DFT results

HSE06 hybrid DFT run on RuSbAs (space group P21/c, no. 14) finished: calculated smallest direct band-gap energy Eg,dir = 1.11 eV